Computed values

Crystal	Space group	Case	Functional	Remark	Result
potassium auride oxide	Pm-3m, cubic	-1.5% (001) biaxial strain	PBEsol+D3	-	energy relative to the unstrained cell 2.225 meV/atom; mean in-plane stress, positive in tension -0.937 GPa
hexagonal diamond elemental silicon	-	+1.5% shear deformation between [1-100] and [11-20]	PET-MAD-S 1.6 (machine-learned potential)	-	energy relative to the unstrained cell 0.632 meV/atom; shear stress 0.754 GPa
Ti2CS MAX phase	-	-1% (0001) biaxial strain	PET-OMat-S (machine-learned potential)	-	energy relative to the unstrained cell 2.769 meV/atom; mean in-plane stress, positive in tension -3.550 GPa
wurtzite zinc(II) sulfide	P6_3mc, hexagonal	+0.75% (0001) biaxial strain	Stillinger-Weber (force field)	-	energy relative to the unstrained cell 0.622 meV/atom; mean in-plane stress, positive in tension 0.681 GPa
α-elemental tin	-	under uniaxial strain of -2% in the [111] direction	PET-OMat-S (machine-learned potential)	-	energy relative to the unstrained cell 2.769 meV/atom; uniaxial stress, positive in tension -1.208 GPa
rock-salt scandium monoarsenide	-	ε_biax = +2% in the (001) plane, all other strains zero	PET-OMAD-S (machine-learned potential)	-	energy relative to the unstrained cell 10.60 meV/atom; mean in-plane stress, positive in tension 3.974 GPa
rock-salt LiCl	Fm-3m	-3% biaxial strain in the (110) plane	r2SCAN meta-GGA	-	energy relative to the unstrained cell 8.546 meV/atom; mean in-plane stress, positive in tension -2.623 GPa
rock-salt barium sulphide	Fm-3m, cubic	+1.6% (001) biaxial strain	PET-OMat-S+D3(BJ) (machine-learned potential)	-	energy relative to the unstrained cell 5.439 meV/atom; mean in-plane stress, positive in tension 1.595 GPa
B3 beryllium sulphide	-	+3% strain along the [111] axis, no transverse cell relaxation	MS2	-	energy relative to the unstrained cell 8.267 meV/atom; uniaxial stress, positive in tension 6.174 GPa
InAl2P2As	I-4m2	+1.5% biaxial strain in the (001) plane	PBEsol+D3	-	energy relative to the unstrained cell 3.254 meV/atom; mean in-plane stress, positive in tension 1.493 GPa
rutile-type magnesium dihydride	-	+6.75% shear deformation between [001] and [100]	WC	-	energy relative to the unstrained cell 5.205 meV/atom; shear stress 2.451 GPa
sodium indate	R-3m, rhombohedral	+2.4% (0001) biaxial strain	SevenNet-l3i5 (machine-learned potential)	-	energy relative to the unstrained cell 11.08 meV/atom; mean in-plane stress, positive in tension 5.519 GPa
lead titanium oxide	P4mm, tetragonal	+2.25% (001) biaxial strain	GGA-PBE	doubtful: it relaxed to a cell whose proportions differ from the given one's by over 8%	energy relative to the unstrained cell 6.604 meV/atom; mean in-plane stress, positive in tension 3.188 GPa
zinc aluminate spinel	Fd-3m, cubic	under uniaxial strain of +1.6% in the [001] direction	PET-OMat-S (machine-learned potential)	-	energy relative to the unstrained cell 1.440 meV/atom; uniaxial stress, positive in tension 2.939 GPa
ordered Ge0.25Si0.75	P3m1, trigonal	-0.8% (0001) biaxial strain	PET-OMat-S (machine-learned potential)	-	energy relative to the unstrained cell 1.682 meV/atom; mean in-plane stress, positive in tension -1.627 GPa
InGaAlP3	P3m1, trigonal	+2.4% strain along the [0001] axis, no transverse cell relaxation	GFN1-xTB (tight binding)	-	energy relative to the unstrained cell 5.447 meV/atom; uniaxial stress, positive in tension 3.090 GPa
antifluorite disodium telluride	-	under uniaxial strain of -1% in the [001] direction	r2SCAN meta-GGA	-	energy relative to the unstrained cell 0.461 meV/atom; uniaxial stress, positive in tension -0.364 GPa
hexagonal trisodium phosphide	P6_3/mmc, hexagonal	+1% (0001) biaxial strain	PET-MAD-S 1.6 (machine-learned potential)	-	energy relative to the unstrained cell 1.045 meV/atom; mean in-plane stress, positive in tension 0.709 GPa
O3-sodium cobalt oxide	-	-0.5% (0001) biaxial strain	GGA-PBEsol	-	energy relative to the unstrained cell 0.653 meV/atom; mean in-plane stress, positive in tension -1.896 GPa
fluorite-type SrCl2	Fm-3m	-4.5% uniaxial strain along [111], other dimensions held	GGA-PBE	-	energy relative to the unstrained cell 8.956 meV/atom; uniaxial stress, positive in tension -2.311 GPa
zinc-blende cadmium(II) telluride	-	under uniaxial strain of +1.6% in the [110] direction	MACE-MPA-0 (machine-learned potential)	-	energy relative to the unstrained cell 0.945 meV/atom; uniaxial stress, positive in tension 0.512 GPa
antifluorite lithium sulphide	Fm-3m, cubic	ε_biax = +2.4% in the (111) plane, all other strains zero	SevenNet-0 (machine-learned potential)	-	energy relative to the unstrained cell 4.453 meV/atom; mean in-plane stress, positive in tension 1.823 GPa
rock-salt titanium mononitride	-	under uniaxial strain of +1% in the [111] direction	GFN1-xTB (tight binding)	-	energy relative to the unstrained cell 0.885 meV/atom; uniaxial stress, positive in tension 2.638 GPa
ordered Si0.5Ge0.5	Pmma, orthorhombic	ε_biax = -1.5% in the (001) plane, all other strains zero	r2SCAN meta-GGA	-	energy relative to the unstrained cell 6.580 meV/atom; mean in-plane stress, positive in tension -3.235 GPa
galena (PbS)	Fm-3m	+1% biaxial strain in the (001) plane	PET-OMAD-S (machine-learned potential)	-	energy relative to the unstrained cell 2.245 meV/atom; mean in-plane stress, positive in tension 1.370 GPa
3C-carborundum	F-43m, cubic	ε_biax = +1% in the (001) plane, all other strains zero	PET-MAD-S 1.6 (machine-learned potential)	-	energy relative to the unstrained cell 3.090 meV/atom; mean in-plane stress, positive in tension 4.679 GPa
SrZn2Sb2	P-3m1, trigonal	+1.5% (0001) biaxial strain	GGA-PBEsol	-	energy relative to the unstrained cell 3.767 meV/atom; mean in-plane stress, positive in tension 1.484 GPa
rhombohedral barium titanium oxide	-	+0.5% (0001) biaxial strain	GGA-PBEsol	-	energy relative to the unstrained cell 0.596 meV/atom; mean in-plane stress, positive in tension 1.625 GPa
wurtzite aluminium nitride	P6_3mc, hexagonal	+4.5% (0001) biaxial strain	MEAM (force field)	-	energy relative to the unstrained cell 35.81 meV/atom; mean in-plane stress, positive in tension 10.68 GPa
altaite (lead(II) telluride)	-	+2.25% (001) biaxial strain	GFN1-xTB (tight binding)	-	energy relative to the unstrained cell 27.36 meV/atom; mean in-plane stress, positive in tension 6.090 GPa
NaAlSi	P4/nmm	+2% biaxial strain in the (001) plane	GGA-PBEsol	-	energy relative to the unstrained cell 5.194 meV/atom; mean in-plane stress, positive in tension 1.965 GPa
zinc-blende aluminium arsenide	F-43m, cubic	under uniaxial strain of -2.4% in the [110] direction	PET-OMAD-S (machine-learned potential)	-	energy relative to the unstrained cell 4.298 meV/atom; uniaxial stress, positive in tension -2.483 GPa